Calculated properties

Within ωB97M-V//ωB97X-D3(BJ), the gas-phase dissociation Fe(C2Me2)(CO)4⁺ → Fe(C2Me2)(CO)3⁺ + CO (C2Me2: 2-butyne) (remark: not checked against measurements; far from the other functionals; the double hybrid and the other functionals disagree; a ground state's spin is unsure) is found to have a fragmentation energy at 0 K of 0.57 eV. A Ga atom (neighbours O at 1.86, 1.88, 1.91, 1.96 and 2.04 Å; nearest metal In at 2.99 Å; 1.99 Å from the defect) at an O vacancy (charge +2; the missing O was bonded to 2 In and 1 Ga; nearest metals Ga at 2.0 Å, In at 2.0 Å, In at 2.5 Å, In at 3.4 Å and In at 3.4 Å) in amorphous indium gallium oxide with an atomic In:Ga ratio of 2:1 was studied in LAK ΔSCF on r²SCAN geometries (remark: not checked against measurements; a learned potential made the glass; without the cell's charged background, about 0.2 eV higher per unit of positive charge), where its Ga 2p core-level shift (CLS) from the mean Ga binding energy in the pristine film equals -0.03 eV. Si-H cleavage, Si(GeH₃)₃-H cluster for SiGe, HF₂⁻ with NH₄⁺, aqueous (associative route in 1 M pre-associated etchant with 3 extra explicit solvent waters) was studied in LC-ωPBE-D3(BJ)/SMD//B3LYP-D4 (remark: this method missed its lab check; the change with temperature is unreliable), where its common logarithm of the transition-state theory (TST) rate per bond per second with 1 molar pre-associated etchant at 80 °C equals -2.1. Within r²SCAN-D4/SMD//B3LYP-D4, the aqueous cleavage of the Ga-As bond of Ga(OH)2(H2O)-AsH2 (a cluster model of GaAs) by HF (1 further explicit water, etchant at 1 mol/L, a path on which the metal first binds the new group) (remark: this method missed its lab check; includes the metal's uptake of water; the metal may hold too few waters) is found to have a G_rel of the reactant complex (RC) at 25 °C, with the infinitely separated reactants set to zero of -13.5 kJ mol⁻¹, a G_rel of the 1st TS (Ga–F formation with 2-fold H transfer, 25 °C, separated reactants as reference) of 15.6 kJ mol⁻¹, a Gibbs free energy at 25 °C of intermediate Int1 (after the metal binds a new ligand other than water, before bond cleavage) referenced to the infinitely separated reactants of -30.4 kJ mol⁻¹, a G(TS2, 3 H transfers) − G(separated reactants) at 25 °C of 32.5 kJ mol⁻¹, a free energy of intermediate 2, with the bond unbroken and a new non-aqua ligand on the metal centre, relative to the isolated reactants at 25 °C of 3.6 kJ mol⁻¹ and a Gibbs free energy change from the separated reactants to the product complex at 25 °C of -7.6 kJ mol⁻¹. Within HSE06 (relaxed in HSE06) + transition-state theory with r²SCAN prefactors, amorphous indium gallium zinc oxide (In:Ga:Zn = 1:2:1 in atomic ratio) with interstitial hydrogen (independent structural model 6 with 171 atoms) (remark: a learned potential made the glass; the activation energy is too high, to judge by measurements) is found to have an E_a(D) of the defect (q = +1, 100–400 °C) of 0.84 eV and a log D_0 (base 10, D_0 in cm²/s) from the Arrhenius relation D = D_0 exp(-E_a/kT), q = +1, 100 to 400 °C of -2.5. A Cl atom (bonded to Ga of the surface) of reacted Si2Cl6 (split into Cl5Si2 (on As) and Cl (on Ga)) on clean (110)-oriented GaAs surface (areal coverage of 0.74 per square nanometer) was studied in r²SCAN ΔSCF on r²SCAN+rVV10 geometries (remark: not checked against measurements; other products may be lower), where its Cl 2p3/2 binding energy shift relative to Cl bonded to Si in gas-phase Si₂Cl₆ equals -3.53 eV, its initial-state contribution to the chlorine 2p3/2 chemical shift from chlorine bonded to silicon in Si₂Cl₆ vapour equals -1.57 eV and its final-state effect on the Cl 2p3/2 core-electron binding energy shift from Cl bonded to Si in gaseous Si₂Cl₆ equals -1.96 eV. Within RPBE//rev-vdW-DF2, the reaction SiH2Br2* → SiHBr2* + H* on Si-terminated ZrSi2(021) (axes c < a < b) (remark: the reactant is unbound in this method, so this means little) is found to have an activation energy from the adsorbed reactant of 0.25 eV. Within harmonic transition-state theory on r²SCAN+rVV10//rev-vdW-DF2, H₂* → 2 H* on hfac-precovered Rh(211) (2.2 hfac nm⁻²) (1.78 nm² cell, hfac: hexafluoroacetylacetonate) (remark: the same calculation in rev-vdW-DF2 missed its lab check on clean surfaces' barriers; the layer rearranges into a lower form than its reference; the search may have missed a lower arrangement of the layer; the slab's lower magnetic state isn't used) is found to have a common logarithm of the rate constant of the back reaction in s⁻¹ per site, at 300 °C and unit coverages of 7.7. Mg on In's site next to Si on In's site in zinc-blende InP (F-43m) (charge 0) was studied in DFT (r2SCAN) (remark: such values missed their lab check, which had only other elements; one k-point can split like atoms by about 0.3 eV), where its initial-state chemical shift of the indium 3d binding energy for one atom 4.6 Å from the centre of the defect, referenced to the perfect lattice equals 0.16 eV and its initial-state In 3d BE shift vs. the perfect crystal (avg. of 3 atoms, 5.4 Å from defect center) equals 0.18 eV. Within DFT (r2SCAN), an O atom (bonded to 3 In; 1.88 Å from the defect) at interstitial H (charge -1; as a hydroxyl; nearest metals In at 2.5 Å, In at 2.6 Å, In at 2.8 Å, In at 2.9 Å and In at 3.0 Å) in amorphous-phase In₂O₃ (remark: such values missed their lab check; a learned potential made the glass; it may ionize in a larger cell; metals trap two of the electrons, and in HSE06 such forms are almost never as stable as charge +1; includes a lasting rearrangement of the glass; the sign means little, as η is near 1) is found to have an oxygen-17 quadrupolar coupling C_Q of 2.31 MHz and an electric field gradient asymmetry parameter of 1. Hg on Ti's site in rutile TiO2 (P42/mnm) (charge -1, spin 1/2, about Ci symmetry, nucleus: Ti with 6 O at 1.83 to 2.00 Å, 3.0 Å from the atom with the most spin, mean of 2 alike) was studied in r²SCAN on HSE06 geometries (remark: this charge is never the stable one), where its ⁴⁷Ti QCC equals 29.1 MHz and its Voronoi spin population of the atom equals -0.009 electrons. Within hybrid DFT (HSE06), Ga on Zn's site next to Li on Zn's site in InGaZnO4 (P2/m) (Ga and Zn ordered in rows, charge +1, spin 1/2, about C1 symmetry, nucleus: Ga with 5 O at 1.87 to 2.12 Å, 1.92 Å from the atom with the most spin) (remark: the sign means little, as η is near 1) is found to have a ⁶⁹Ga quadrupole coupling constant of 13.4 MHz and an asymmetry parameter η of 0.95. Within DFT (r2SCAN), the gallium–nitrogen complex (Ga_Zn–N_O) in zincite (zinc oxide) (ground-state structure at each charge state q) (remark: not checked against measurements) is found to have an Ω_rel at q = 0 of -0.3 Å^3, a formation energy sensitivity to equibiaxial tensile strain in the (001) plane for the defect with charge 0, ∂E_form/∂ε of 5 meV/%, a strain sensitivity of the defect formation energy under [100] uniaxial tensile stress, signed minimum over orientations (q = 0) of 1 meV/% and a strain derivative of the defect formation energy for uniaxial stress along [100] (tensile strain positive), charge state 0, maximum over defect orientations of 2 meV/%. Within DD-r²SCAN, an indium-for-tin substitution (In_Sn) in rutile tin dioxide (P4₂/mnm) (N↑ − N↓ equivalent to 1 μB at q = 0 and 0 μB at q = -1) (remark: such values missed their lab check) is found to have a vertical emission energy for radiative electron capture at charge state 0 of 1.44 eV and a vertical photoionization energy for hole emission from charge state 0 of 2.55 eV. An O atom (bonded to 2 Ga and 1 Zn; to 1 In, 1 Ga and 1 Zn without the defect; 3.40 Å from the defect) at an O vacancy with one H 3.9 Å away (charge -1; as H on metal; the missing O was bonded to 1 In, 2 Ga and 1 Zn; the metals nearest to the vacant site are Zn at 1.5 Å, Ga at 1.8 Å, Ga at 2.1 Å, Zn at 2.6 Å and In at 3.6 Å) in amorphous In-Ga-Zn oxide (In:Ga:Zn = 2:3:1) was studied in DFT (r2SCAN) (remark: such values missed their lab check; a learned potential made the glass; metals trap two of the electrons, and in HSE06 such forms are almost never as stable as charge +1), where its oxygen-17 quadrupolar coupling C_Q equals 5.00 MHz and its electric field gradient asymmetry parameter equals 0.28. Within DFT (r2SCAN), the nitrogen–vacancy complex (N_P–V_P) in 3C-gallium phosphide (charge -1, atom: N with 4 Ga at 2.02 to 2.08 Å, part of the defect) is found to have a net Bader charge on N in the ground state of -1.36 e.